First-principles data

r²SCAN gives a Ti dopant on a Cr site (site 2 of 2) in Cr₃C₂ in Cmcm (1 of 18 replaced) an a-axis lattice constant of 2.826 Å, a b of 9.229 Å, a lattice parameter c of 6.853 Å, a ⟨d⟩ from the doped site to its 4 NNs of 2.126 Å and an atomic volume change ΔΩ/Ω_0 of 1.396 %.
HSE gives ScHfRuCo in F-43m (remark: doubtful: it includes the strain energy of another functional's geometry) a formation enthalpy of -0.6 eV atom⁻¹.
HSE gives a Ti dopant on an Al site in BiAlO₃ in P4mm (1 of 8 replaced) (remark: doubtful: it includes the strain energy of another functional's geometry) a substitution energy E_sub of 0.4 eV.
GGA-PBEsol predicts that LaGa₆ in P4/nbm (remark: doubtful) has a density of states N(E) averaged over approximately E_F ± 0.4 eV of 0.174 states/eV per atom.
MACE-MPA-0 (machine-learned potential) gives Se substituting for P (site 3 of 6) in Ga3AlP3As in Pmm2 (1 in 12) a substitution energy E_sub of 0.0 eV.
r²SCAN predicts that a Na dopant on a Nb site (site 1 of 3) in BaNb₇O₉ in P4/mmm (1 of 14 replaced) has an a-axis lattice constant of 4.220 Å, a lattice parameter c of 12.33 Å, a ⟨d⟩ from the doped site to its 4 NNs of 2.167 Å and an atomic volume change ΔΩ/Ω_0 of -0.071 %.
GGA-PBEsol predicts that a (101)-oriented surface of RhCo₂Ni₂Al₅ in P4/mmm (thickness t = 8.4 Å) has a density of states N(E) averaged over approximately E_F ± 0.2 eV of 0.619 states/eV per atom, a spin polarisation in the vicinity of the Fermi level of -14.76 % and a highest spin magnetic moment among all atomic sites of 1.212 μB.
HSE gives Pu₄SO₃F₄ in I-42m (remark: doubtful) a computed VBM–CBM gap of 2.3 eV.